Relaxed structures from a DFT study of a Si vacancy near the interface of Al2O3 on 4H-SiC(0001)

They can include metastable forms and reference structures, such as a clean host or a free molecule. Learned potentials proposed many of the starting structures, and made any amorphous part.

A periodic cell (Al50C75H4O81Si74, charge +2), relaxed in r2SCAN:
284
Lattice="11.0974 0 0 -0.4268 11.0892 0 0.2194 0.2714 24.2736" pbc="T T T"
C 8.171 0.783 0.112
C 5.572 9.626 0.147
C 10.32 3.062 0.212
C 7.306 3.733 0.199
C 4.274 4.441 0.183
C 6.476 6.64 0.19
C 3.406 7.503 0.248
C 0.412 8.196 0.201
C 0.047 0.067 0.3
C 5.165 1.517 0.312
C 8.652 8.899 0.272
C 2.578 10.467 0.285
C 2.214 2.325 0.382
C 1.28 5.22 0.364
C 9.45 5.965 0.414
Si 4.73 6.199 0.681
Si 6.847 8.381 0.722
Si 6.48 0.269 0.777
Si 8.601 2.507 0.775
Si 5.605 3.272 0.834
Si 1.673 7.001 0.844
Si 8.982 10.666 0.85
Si 0.453 1.823 0.871
Si 7.727 5.429 0.874
Si 3.927 9.181 0.851
Si 0.866 9.874 0.879
Si 3.489 1.058 0.981
Si 2.628 4.05 0.996
Si 10.694 4.722 1.037
Si 9.891 7.682 0.978
C 6.462 0.305 2.709
C 8.593 2.507 2.717
C 5.589 3.309 2.747
C 4.786 6.455 2.728
C 6.635 8.353 2.745
C 3.494 0.997 2.829
C 0.492 1.778 2.774
C 2.646 4.039 2.847
C 7.726 5.453 2.77
C 1.714 6.948 2.762
C 9.812 7.695 2.839
C 4.067 9.01 2.791
C 0.953 9.884 2.777
C 8.985 10.614 2.756
C 10.708 4.724 2.873
C 5.171 7.932 2.871
Si 1.762 0.529 3.413
Si 9.851 1.276 3.388
Si 6.884 2.044 3.359
Si 3.92 2.769 3.43
Si 8.991 4.216 3.425
Si 6.018 5.055 3.375
Si 3.05 5.808 3.402
Si 8.073 7.174 3.394
Si 2.232 8.626 3.399
Si 10.296 9.41 3.412
Si 7.242 10.13 3.366
Si 4.388 10.839 3.401
Si 0.913 3.506 3.454
Si 0.017 6.462 3.455
C 1.758 0.538 5.301
C 9.855 1.282 5.288
C 6.869 2.031 5.27
C 3.901 2.757 5.311
C 0.911 3.505 5.329
C 8.993 4.239 5.313
C 6.002 5.037 5.281
C 3.057 5.766 5.301
C 0.036 6.464 5.332
C 8.096 7.205 5.292
C 2.226 8.654 5.298
C 10.301 9.421 5.299
C 7.268 10.127 5.272
C 4.342 10.849 5.294
Si 6.453 0.305 5.928
Si 3.461 1.025 5.931
Si 0.474 1.771 5.936
Si 8.572 2.513 5.933
Si 5.597 3.268 5.927
Si 2.621 3.996 5.941
Si 7.721 5.473 5.94
Si 9.85 7.707 5.935
Si 0.914 9.909 5.936
Si 9.011 10.646 5.922
Si 10.71 4.73 5.951
Si 4.732 6.203 6
Si 1.746 6.952 5.959
Si 6.889 8.442 5.996
Si 3.881 9.176 6.001
C 6.443 0.293 7.804
C 3.466 1.035 7.806
C 0.477 1.77 7.814
C 8.568 2.515 7.815
C 5.608 3.273 7.806
C 2.616 4.002 7.819
C 10.713 4.731 7.826
C 7.727 5.485 7.813
C 4.744 6.231 7.847
C 1.755 6.945 7.833
C 9.852 7.702 7.804
C 6.855 8.431 7.84
C 0.91 9.895 7.812
C 8.999 10.651 7.799
C 3.891 9.165 7.853
Si 5.174 1.54 8.437
Si 10.28 2.996 8.447
Si 10.72 11.129 8.441
Si 8.14 0.789 8.451
Si 2.188 2.271 8.452
Si 7.31 3.772 8.472
Si 4.32 4.482 8.464
Si 1.323 5.217 8.472
Si 9.436 5.98 8.458
Si 6.461 6.698 8.496
Si 3.449 7.444 8.497
Si 0.466 8.171 8.463
Si 8.584 8.933 8.461
Si 5.594 9.672 8.499
Si 2.598 10.416 8.473
C 8.116 0.78 10.338
C 5.173 1.551 10.301
C 10.268 2.983 10.322
C 4.322 4.487 10.348
C 9.451 5.999 10.321
C 0.476 8.159 10.347
C 8.568 8.937 10.327
C 10.724 11.113 10.318
C 2.196 2.278 10.354
C 7.316 3.795 10.379
C 1.325 5.202 10.367
C 6.46 6.701 10.365
C 3.45 7.441 10.377
C 5.582 9.656 10.385
C 2.605 10.42 10.364
Si 0.473 1.759 10.911
Si 8.551 2.502 10.912
Si 5.616 3.264 10.946
Si 8.994 10.658 10.924
Si 6.404 0.299 10.997
Si 3.484 1.064 10.969
Si 2.616 3.999 10.964
Si 10.686 4.724 10.953
Si 4.757 6.215 10.976
Si 1.741 6.915 10.987
Si 9.853 7.718 10.977
Si 6.87 8.424 11.021
Si 3.872 9.166 10.985
Si 0.9 9.877 10.963
Si 7.785 5.537 11.055
H 0.51 1.712 12.384
O 10.58 4.673 12.532
H 4.727 6.185 12.465
O 6.18 0.355 12.621
O 3.624 1.149 12.638
O 8.427 2.444 12.565
O 5.594 3.193 12.609
O 2.761 4.014 12.637
O 1.822 6.869 12.643
O 9.745 7.899 12.623
O 6.907 8.291 12.614
O 3.757 9.262 12.628
O 0.885 9.676 12.601
O 9.073 10.743 12.552
O 8.004 5.704 12.679
Al 4.251 10.839 13.5
Al 3.981 2.891 13.591
Al 8.116 7.438 13.576
Al 9.354 4.125 13.674
Al 1.999 8.489 13.698
Al 10.179 9.441 13.708
Al 9.572 1.057 13.766
Al 6.901 2.366 13.764
Al 2.55 5.435 13.943
O 10.329 2.637 14.132
O 10.51 11.139 14.399
O 7.966 1.034 14.609
O 5.131 1.933 14.637
O 7.736 3.776 14.595
O 8.7 8.925 14.62
O 2.712 10.168 14.607
O 3.93 4.401 14.732
O 2.878 7.101 14.733
O 0.465 8.74 14.78
O 2.063 1.741 14.851
Al 1.12 11.115 14.877
O 1.259 4.582 14.962
Al 0.709 2.837 15.052
O 9.757 5.254 15.052
O 5.16 10.456 15.139
O 7.615 6.835 15.245
Al 7.927 5.148 15.732
Al 6.692 11.18 15.779
Al 0.13 5.519 15.983
Al 3.829 9.625 16.072
Al 8.147 8.393 16.222
Al 4.75 1.391 16.26
Al 4.446 4.416 16.417
Al 2.847 7.177 16.493
O 10.967 2.402 16.625
Al 0.381 8.626 16.603
O 0.602 10.713 16.61
O 0.985 6.899 16.651
O 6.239 4.401 16.752
O 4.535 8.015 16.821
O 6.41 1.387 16.895
O 2.314 8.9 16.854
O 7.372 10.02 16.903
O 3.482 11.133 17.036
O 4.063 2.794 17.133
O 9.708 8.47 17.143
O 8.879 5.061 17.317
O 3.261 5.55 17.268
Al 0.238 0.965 17.57
O 0.338 4.715 17.636
Al 6.864 2.96 17.675
Al 10.039 3.575 17.742
O 7.3 7.452 17.72
Al 1.922 10.465 17.855
O 8.538 2.62 18.082
Al 5.635 7.786 18.193
O 1.849 1.126 18.39
Al 1.874 5.188 18.399
Al 8.648 6.476 18.354
O 9.67 11.219 18.55
Al 3.287 2.142 18.574
O 0.576 9.087 18.613
Al 7.121 10.321 18.68
Al 9.893 9.081 18.949
O 5.546 9.487 18.89
O 10.644 2.609 19.222
O 2.388 3.58 19.203
O 6.174 3.458 19.343
Al 9.159 1.464 19.393
O 9.826 7.247 19.413
O 2.686 10.017 19.357
O 4.603 1.203 19.473
O 5.366 6.458 19.502
O 7.371 0.818 19.564
O 8.193 9.313 19.609
Al 4.303 10.486 19.643
O 1.69 6.449 19.678
O 8.142 5.506 19.766
Al 1.776 8.426 19.814
Al 6.48 5.111 19.919
Al 1.026 2.834 20.096
Al 5.946 2.039 20.427
O 3.381 8.137 20.586
Al 9.44 6.288 20.908
Al 4.419 6.887 21.018
O 10.204 9.688 20.992
O 1.527 1.371 21.06
O 9.634 1.165 21.202
O 0.683 4.177 21.177
Al 1.501 5.817 21.412
Al 8.508 9.183 21.394
O 4.503 10.346 21.418
Al 11.169 0.261 21.487
O 1.365 9.097 21.506
O 4.443 2.565 21.604
O 3.424 5.479 21.601
O 11.02 6.845 21.738
O 8.277 7.394 21.691
O 7.213 2.337 21.789
O 6.44 5.138 21.771
O 5.707 7.878 21.855
O 9.252 4.689 22.016
Al 3.022 9.339 22.002
O 7.269 10.364 21.959
Al 3.015 1.443 22.112
Al 8.269 0.944 22.36
Al 5.748 9.609 22.439
Al 7.662 3.953 22.496
Al 6.88 6.776 22.524
Al -0.024 8.543 22.497
Al 3.947 4.07 22.595
Al 10.847 4.189 22.713
O 2.773 10.958 23.045
O 3.477 8.052 23.109
O 9.32 9.118 23.136
O 0.378 0.283 23.151
O 2.633 2.811 23.187
O 1.231 5.24 23.214
H 5.357 1.795 23.491
H 9.733 6.285 23.6

A periodic cell (Al50C75H4O81Si74, charge +2), relaxed in r2SCAN:
284
Lattice="11.0974 0 0 -0.4268 11.0892 0 0.2194 0.2714 24.2736" pbc="T T T"
C 8.163 0.775 0.122
C 10.312 3.056 0.214
C 7.294 3.73 0.201
C 4.25 4.39 0.15
C 0.401 8.187 0.218
C 5.561 9.616 0.182
C 0.04 0.049 0.309
C 5.155 1.491 0.311
C 6.432 6.638 0.255
C 3.395 7.501 0.327
C 8.613 8.883 0.33
C 2.584 10.437 0.34
C 2.197 2.299 0.37
C 1.269 5.215 0.367
C 9.426 5.963 0.426
Si 4.697 6.12 0.56
Si 6.476 0.255 0.797
Si 8.594 2.502 0.778
Si 5.6 3.236 0.821
Si 0.438 1.807 0.875
Si 7.705 5.423 0.896
Si 1.662 6.995 0.864
Si 6.798 8.396 0.854
Si 0.863 9.863 0.903
Si 8.975 10.657 0.864
Si 3.477 1.043 0.988
Si 2.597 4.021 0.983
Si 10.677 4.72 1.037
Si 9.877 7.681 0.999
Si 3.959 9.171 0.97
C 6.467 0.305 2.727
C 8.587 2.523 2.718
C 5.573 3.25 2.729
C 3.47 1.013 2.83
C 0.481 1.776 2.773
C 2.606 3.984 2.828
C 7.66 5.489 2.779
C 1.782 6.946 2.769
C 0.957 9.88 2.793
C 9.01 10.639 2.764
C 10.695 4.736 2.872
C 9.827 7.696 2.855
C 6.654 8.419 2.855
C 4.086 9.069 2.901
Si 1.749 0.532 3.43
Si 9.856 1.296 3.401
Si 6.892 2.036 3.369
Si 3.898 2.753 3.436
Si 8.971 4.235 3.435
Si 5.979 4.943 3.393
Si 3.034 5.692 3.414
Si 10.305 9.418 3.433
Si 7.302 10.203 3.422
Si 0.883 3.492 3.459
Si 0.04 6.465 3.47
Si 8.083 7.206 3.456
Si 2.243 8.65 3.46
Si 4.373 10.931 3.451
C 5.288 8.387 3.558
C 5.207 8.07 5.052
C 1.756 0.56 5.31
C 9.869 1.317 5.294
C 6.877 2.05 5.27
C 3.896 2.786 5.309
C 0.911 3.52 5.327
C 8.998 4.258 5.312
C 6.009 5.019 5.266
C 3.056 5.76 5.282
C 0.059 6.477 5.334
C 8.159 7.216 5.319
C 2.186 8.691 5.325
C 10.298 9.444 5.311
C 7.319 10.196 5.293
C 4.327 10.937 5.311
Si 6.461 0.33 5.939
Si 3.459 1.065 5.941
Si 0.479 1.794 5.946
Si 8.579 2.535 5.937
Si 5.6 3.279 5.926
Si 2.621 4.016 5.94
Si 7.731 5.496 5.936
Si 4.757 6.271 5.862
Si 9.873 7.718 5.943
Si 6.906 8.47 5.91
Si 3.884 9.215 5.915
Si 0.903 9.929 5.948
Si 9.026 10.685 5.936
Si 10.717 4.749 5.953
Si 1.759 6.975 5.955
C 6.451 0.324 7.806
C 3.468 1.066 7.809
C 0.486 1.795 7.821
C 8.575 2.539 7.815
C 5.614 3.296 7.798
C 2.621 4.027 7.812
C 10.719 4.751 7.824
C 7.733 5.504 7.803
C 4.76 6.279 7.754
C 1.765 6.964 7.824
C 9.868 7.722 7.806
C 6.865 8.46 7.785
C 3.904 9.193 7.796
C 0.914 9.921 7.819
C 9.015 10.681 7.808
Si 5.178 1.566 8.434
Si 10.288 3.019 8.448
Si 4.333 4.531 8.421
Si 6.464 6.736 8.448
Si 3.469 7.476 8.449
Si 8.583 8.954 8.44
Si 8.149 0.812 8.452
Si 2.196 2.297 8.455
Si 7.316 3.796 8.464
Si 1.331 5.241 8.466
Si 9.442 6.003 8.452
Si 0.477 8.195 8.46
Si 5.602 9.689 8.462
Si 2.615 10.434 8.454
Si 10.731 11.153 8.45
C 8.125 0.803 10.338
C 5.18 1.576 10.297
C 10.275 3.004 10.322
C 4.333 4.521 10.315
C 9.457 6.018 10.316
C 6.465 6.729 10.326
C 3.46 7.465 10.34
C 0.485 8.18 10.344
C 8.573 8.957 10.311
C 10.734 11.136 10.327
C 2.205 2.302 10.355
C 7.325 3.817 10.37
C 1.329 5.223 10.363
C 5.59 9.68 10.357
C 2.617 10.441 10.351
Si 0.482 1.783 10.915
Si 8.559 2.524 10.909
Si 5.623 3.292 10.925
Si 2.631 4.026 10.946
Si 4.768 6.246 10.944
Si 9.001 10.674 10.916
Si 6.41 0.319 10.983
Si 3.493 1.084 10.962
Si 10.689 4.745 10.952
Si 7.783 5.564 11.036
Si 1.755 6.938 10.967
Si 9.857 7.739 10.964
Si 6.874 8.446 10.997
Si 3.885 9.186 10.96
Si 0.913 9.898 10.96
H 0.521 1.74 12.388
H 4.74 6.216 12.433
O 10.573 4.682 12.533
O 9.075 10.747 12.547
O 6.188 0.373 12.612
O 3.633 1.165 12.635
O 8.438 2.462 12.565
O 5.606 3.214 12.592
O 2.785 4.035 12.622
O 1.838 6.887 12.625
O 9.743 7.913 12.612
O 6.905 8.312 12.593
O 3.773 9.274 12.607
O 0.899 9.694 12.599
O 7.98 5.736 12.66
Al 4.256 10.842 13.481
Al 4.017 2.914 13.565
Al 8.101 7.443 13.557
Al 9.365 4.099 13.675
Al 2.002 8.487 13.683
Al 10.165 9.44 13.698
Al 9.573 1.048 13.768
Al 6.904 2.362 13.752
Al 2.555 5.428 13.937
O 10.338 2.622 14.141
O 10.494 11.124 14.413
O 7.967 1.032 14.609
O 5.145 1.951 14.63
O 7.738 3.774 14.588
O 8.689 8.924 14.615
O 2.715 10.143 14.6
O 3.935 4.399 14.729
O 2.872 7.089 14.729
O 0.464 8.745 14.768
O 2.051 1.694 14.882
Al 1.108 11.073 14.874
O 1.266 4.557 14.96
Al 0.716 2.808 15.066
O 9.759 5.236 15.054
O 5.151 10.472 15.139
O 7.619 6.829 15.238
Al 7.938 5.141 15.722
Al 6.694 11.177 15.78
Al 0.135 5.495 15.977
Al 3.821 9.615 16.062
Al 4.745 1.371 16.239
Al 8.148 8.382 16.216
Al 4.443 4.396 16.415
Al 2.839 7.161 16.488
O 10.964 2.375 16.64
O 0.974 6.886 16.639
Al 0.375 8.613 16.588
O 0.592 10.673 16.618
O 6.233 4.389 16.758
O 4.532 8.007 16.815
O 2.305 8.88 16.848
O 6.403 1.376 16.896
O 7.365 10.008 16.907
O 3.471 11.119 17.034
O 4.056 2.772 17.125
O 9.707 8.461 17.143
O 8.873 5.04 17.319
O 3.256 5.534 17.267
Al 0.235 0.928 17.568
O 0.338 4.694 17.633
Al 6.86 2.947 17.672
Al 10.037 3.554 17.749
O 7.302 7.437 17.719
Al 1.921 10.429 17.861
O 8.532 2.601 18.091
Al 5.636 7.771 18.179
O 1.843 1.087 18.402
Al 1.874 5.159 18.399
Al 8.641 6.451 18.355
Al 3.285 2.105 18.561
O 0.569 9.073 18.644
O 9.664 11.201 18.563
Al 7.121 10.301 18.687
Al 9.884 9.053 18.948
O 5.55 9.458 18.904
O 10.632 2.602 19.244
O 2.387 3.546 19.2
O 2.712 9.949 19.342
Al 9.157 1.449 19.404
O 6.168 3.44 19.35
O 9.815 7.228 19.415
O 4.601 1.171 19.472
O 5.363 6.441 19.495
O 7.364 0.798 19.575
O 8.192 9.299 19.626
O 1.687 6.423 19.675
Al 4.309 10.461 19.656
O 8.137 5.49 19.773
Al 1.766 8.411 19.843
Al 6.477 5.093 19.924
Al 1.028 2.805 20.101
Al 5.95 2.009 20.421
O 3.336 8.084 20.673
Al 9.436 6.277 20.914
Al 4.428 6.854 21.008
O 10.185 9.654 21.043
O 1.522 1.336 21.065
O 9.626 1.135 21.216
O 0.695 4.155 21.185
Al 1.498 5.804 21.407
Al 8.484 9.167 21.42
O 4.487 10.311 21.431
O 1.357 9.122 21.536
Al 10.736 11.322 21.5
O 4.433 2.517 21.606
O 3.429 5.449 21.602
O 11.021 6.844 21.737
O 8.27 7.37 21.717
O 7.209 2.323 21.794
O 6.439 5.13 21.783
O 5.701 7.85 21.868
O 9.255 4.676 22.019
O 7.238 10.346 21.975
Al 3.006 1.391 22.124
Al 3.015 9.316 22.053
Al 8.255 0.923 22.37
Al 7.663 3.939 22.495
Al -0.045 8.547 22.511
Al 5.723 9.583 22.48
Al 3.919 4.014 22.566
Al 6.873 6.763 22.553
Al 10.849 4.173 22.713
O 2.799 10.929 23.092
O 0.393 0.258 23.163
O 2.607 2.775 23.175
O 1.226 5.238 23.216
O 3.536 8.085 23.194
O 9.27 9.1 23.181
H 5.349 1.75 23.491
H 9.705 6.286 23.612

A periodic cell (Al50C75H4O81Si74, charge +4), relaxed in r2SCAN:
284
Lattice="11.0974 0 0 -0.4268 11.0892 0 0.2194 0.2714 24.2736" pbc="T T T"
C 8.165 0.779 0.114
C 5.573 9.63 0.149
C 10.312 3.055 0.208
C 7.303 3.734 0.2
C 4.274 4.447 0.186
C 6.481 6.646 0.191
C 3.407 7.51 0.247
C 0.415 8.192 0.199
C 0.037 0.04 0.281
C 5.163 1.521 0.313
C 8.666 8.89 0.262
C 2.58 10.471 0.282
C 2.209 2.324 0.374
C 1.273 5.215 0.352
C 9.449 5.965 0.417
Si 4.736 6.202 0.685
Si 6.839 8.387 0.73
Si 6.474 0.27 0.782
Si 8.594 2.507 0.78
Si 5.606 3.272 0.838
Si 1.683 6.999 0.849
Si 0.454 1.834 0.873
Si 7.726 5.428 0.879
Si 3.932 9.186 0.854
Si 0.884 9.867 0.885
Si 8.968 10.683 0.874
Si 3.492 1.06 0.985
Si 2.637 4.05 0.999
Si 10.693 4.717 1.04
Si 9.907 7.678 0.989
C 6.456 0.305 2.713
C 8.586 2.505 2.719
C 5.584 3.31 2.75
C 4.783 6.458 2.731
C 6.632 8.354 2.749
C 3.49 0.999 2.832
C 0.485 1.77 2.77
C 2.641 4.04 2.847
C 7.722 5.452 2.773
C 1.711 6.945 2.763
C 9.81 7.693 2.844
C 4.063 9.011 2.795
C 0.949 9.882 2.778
C 8.976 10.61 2.763
C 10.704 4.72 2.874
C 5.168 7.932 2.875
Si 1.762 0.527 3.418
Si 9.844 1.277 3.393
Si 6.878 2.042 3.363
Si 3.918 2.768 3.434
Si 8.987 4.214 3.429
Si 6.015 5.053 3.378
Si 3.05 5.809 3.407
Si 8.07 7.173 3.397
Si 2.232 8.625 3.402
Si 10.294 9.408 3.417
Si 7.232 10.13 3.373
Si 4.384 10.839 3.405
Si 0.911 3.505 3.455
Si 0.016 6.459 3.459
C 1.753 0.537 5.304
C 9.85 1.281 5.291
C 6.864 2.03 5.274
C 3.896 2.756 5.315
C 0.906 3.502 5.33
C 8.989 4.237 5.316
C 5.997 5.035 5.284
C 3.052 5.764 5.305
C 0.033 6.462 5.334
C 8.093 7.205 5.295
C 2.221 8.652 5.299
C 10.297 9.42 5.302
C 7.262 10.126 5.277
C 4.336 10.848 5.297
Si 6.447 0.304 5.93
Si 3.456 1.023 5.934
Si 0.468 1.769 5.94
Si 8.565 2.512 5.935
Si 5.593 3.267 5.93
Si 2.617 3.995 5.945
Si 7.715 5.472 5.94
Si 9.845 7.706 5.935
Si 0.91 9.907 5.939
Si 9.004 10.643 5.924
Si 10.704 4.729 5.951
Si 4.727 6.2 6.003
Si 1.742 6.951 5.961
Si 6.882 8.44 5.995
Si 3.877 9.175 6.002
C 6.438 0.291 7.807
C 3.461 1.032 7.809
C 0.473 1.769 7.819
C 8.562 2.513 7.819
C 5.601 3.27 7.811
C 2.611 4 7.824
C 10.709 4.728 7.828
C 7.722 5.482 7.816
C 1.751 6.943 7.836
C 9.849 7.702 7.805
C 6.851 8.429 7.842
C 0.906 9.893 7.815
C 8.995 10.65 7.803
C 4.739 6.227 7.852
C 3.886 9.162 7.854
Si 5.167 1.539 8.443
Si 10.715 11.128 8.446
Si 8.132 0.788 8.457
Si 2.183 2.271 8.459
Si 10.272 2.997 8.452
Si 7.299 3.772 8.479
Si 4.313 4.481 8.473
Si 1.317 5.218 8.478
Si 9.427 5.983 8.46
Si 6.451 6.699 8.499
Si 3.443 7.443 8.501
Si 0.461 8.172 8.467
Si 8.576 8.933 8.464
Si 5.585 9.671 8.499
Si 2.593 10.415 8.477
C 8.113 0.777 10.342
C 5.171 1.545 10.306
C 10.266 2.977 10.327
C 9.444 6.001 10.322
C 0.476 8.154 10.349
C 8.566 8.934 10.331
C 10.726 11.109 10.323
C 2.197 2.271 10.359
C 7.307 3.795 10.384
C 4.318 4.481 10.357
C 1.321 5.197 10.372
C 6.454 6.698 10.366
C 3.449 7.434 10.38
C 5.579 9.649 10.382
C 2.605 10.413 10.366
Si 0.48 1.75 10.926
Si 8.552 2.495 10.931
Si 9.003 10.652 10.942
Si 6.409 0.286 11.012
Si 3.488 1.05 10.984
Si 5.612 3.252 10.975
Si 2.617 3.988 10.984
Si 10.689 4.712 10.963
Si 4.758 6.202 10.995
Si 1.745 6.906 11.003
Si 9.862 7.711 10.995
Si 6.878 8.417 11.035
Si 3.877 9.153 11.001
Si 0.907 9.866 10.979
Si 7.786 5.529 11.074
H 0.518 1.707 12.396
O 10.551 4.682 12.537
H 4.734 6.181 12.48
O 6.18 0.338 12.625
O 3.621 1.128 12.643
O 8.42 2.452 12.573
O 5.579 3.177 12.628
O 2.749 4.003 12.649
O 9.748 7.896 12.631
O 6.904 8.292 12.623
O 3.764 9.253 12.637
O 0.891 9.66 12.607
O 9.075 10.745 12.562
O 7.991 5.72 12.685
O 1.824 6.863 12.651
Al 4.258 10.828 13.522
Al 3.931 2.852 13.635
Al 8.116 7.446 13.596
Al 9.355 4.11 13.704
Al 2.001 8.48 13.721
Al 10.2 9.433 13.734
Al 9.584 1.045 13.79
Al 6.894 2.37 13.786
Al 2.56 5.431 13.966
O 10.345 2.63 14.128
O 10.542 11.139 14.394
O 7.971 1.033 14.613
O 5.128 1.907 14.645
O 7.737 3.776 14.605
O 8.705 8.932 14.625
O 2.718 10.172 14.613
O 3.927 4.387 14.744
O 2.886 7.099 14.74
O 2.103 1.781 14.816
O 0.468 8.715 14.791
Al 1.15 11.148 14.888
O 1.257 4.592 14.964
Al 0.722 2.851 15.056
O 9.759 5.249 15.065
O 5.174 10.438 15.145
O 7.62 6.838 15.253
Al 7.921 5.149 15.748
Al 6.7 11.173 15.783
Al 0.132 5.524 15.994
Al 3.842 9.621 16.085
Al 8.154 8.395 16.231
Al 4.766 1.39 16.281
Al 4.456 4.418 16.426
Al 2.86 7.176 16.504
O 10.986 2.399 16.62
Al 0.397 8.619 16.613
O 0.627 10.742 16.612
O 1.001 6.894 16.671
O 6.252 4.404 16.753
O 4.543 8.014 16.828
O 6.426 1.384 16.901
O 2.321 8.902 16.859
O 7.383 10.019 16.91
O 3.495 11.132 17.047
O 4.078 2.796 17.143
O 9.72 8.47 17.14
O 8.882 5.057 17.328
O 3.273 5.549 17.274
Al 0.255 0.978 17.592
O 0.344 4.712 17.641
Al 6.881 2.961 17.675
Al 10.049 3.572 17.74
O 7.311 7.453 17.726
Al 1.933 10.471 17.863
O 8.553 2.611 18.081
Al 5.645 7.786 18.194
O 1.864 1.135 18.417
Al 1.88 5.191 18.397
Al 8.656 6.475 18.36
Al 3.303 2.153 18.586
O 0.58 9.094 18.613
O 9.692 11.207 18.565
Al 7.119 10.323 18.68
Al 9.895 9.086 18.93
O 5.551 9.485 18.899
O 10.663 2.59 19.212
O 2.401 3.587 19.215
O 6.19 3.456 19.343
Al 9.17 1.458 19.391
O 9.83 7.256 19.419
O 2.691 10.017 19.366
O 4.611 1.205 19.485
O 5.372 6.456 19.5
O 7.379 0.818 19.573
O 8.199 9.319 19.603
Al 4.308 10.489 19.646
O 1.694 6.452 19.677
O 8.147 5.513 19.777
Al 1.782 8.425 19.808
Al 6.486 5.11 19.916
Al 1.039 2.826 20.093
Al 5.968 2.035 20.42
O 3.382 8.135 20.595
Al 9.444 6.29 20.906
Al 4.425 6.883 21.005
O 10.201 9.672 21.024
O 1.523 1.369 21.093
O 9.642 1.164 21.202
O 0.688 4.171 21.178
Al 1.51 5.811 21.399
Al 8.498 9.181 21.374
O 4.5 10.353 21.428
Al 11.172 0.253 21.468
O 1.367 9.104 21.505
O 4.454 2.572 21.61
O 3.425 5.484 21.607
O 11.027 6.834 21.747
O 8.289 7.4 21.707
O 7.219 2.334 21.797
O 6.437 5.138 21.774
O 5.706 7.877 21.858
O 9.249 4.692 22.023
Al 3.025 9.34 21.994
O 7.274 10.359 21.967
Al 3.041 1.449 22.104
Al 8.273 0.942 22.351
Al 5.748 9.607 22.436
Al 7.66 3.953 22.492
Al 6.881 6.775 22.519
Al -0.019 8.535 22.477
Al 3.962 4.076 22.588
Al 10.842 4.188 22.701
O 3.477 8.067 23.12
O 2.753 10.964 23.052
O 2.639 2.811 23.193
O 1.23 5.234 23.22
O 9.305 9.104 23.162
O -0.139 11.319 23.163
H 5.358 1.798 23.491
H 9.728 6.29 23.603
